Computed values

HgZn6O7 (P21) by r2SCAN -> electronic permittivity by r2SCAN 4.89
BaHgSe2 (Pmc21) by r2SCAN+rVV10 -> density 6.64 g/cm³, energy above competing phases -15 meV/atom, cohesive energy 3.46 eV/atom
VFeOsAl (F-43m), neutral vacancy on the aluminum sublattice (v_Al), Al-rich conditions by r2SCAN -> defect formation energy 4.02 eV
ordered Rb0.5Na0.5InO2 (R-3m) by HSE06 -> theoretical band gap 3.65 eV
Cd7I12 (P2/m) by r2SCAN+rVV10 -> volume 38.1 Å³/atom
marcasite-type ruthenium diarsenide(101) surface (Pnnm) by RPBE -> adsorption energy of H by RPBE -0.06 eV
Ca2In2As2Te (P63/mmc) by r2SCAN+rVV10 -> density 4.99 g/cm³, energy above competing phases 20 meV/atom, cohesive energy 3.70 eV/atom
Bi8Al2CrSi9O36 (P1) by r2SCAN -> shear modulus 39 GPa, Young's modulus 94 GPa
B2TeO6(001) surface (P-1) by r2SCAN+D4 -> surface energy 0.15 J/m2
LiVF6 (P-31c) by r2SCAN+U+rVV10 -> volume 12.3 Å³/atom
Hf3Ti3C5O(131) surface (Cm) by r2SCAN (remark: on the second side of (131), nearest to C and Hf) -> energy of CH4's fragments side by side in r2SCAN 0.37 eV
Cu16Mg8RuSi7Se24S8(001) surface (Cm) by r2SCAN (remark: may be polar) -> surface energy 0.54 J/m2
ScZr3C3N (R3m) by r2SCAN -> energy of formation -1.23 eV/atom
Zn2Sc2O5 (R3m) by r2SCAN -> volume 12.2 Å³/atom
RhTa7Nb7ReO40 (Cm) by r2SCANh -> theoretical band gap 2.17 eV
CsTa26Nb4S4 (Fmmm) by r2SCAN -> shear modulus 38 GPa, Young's modulus 100 GPa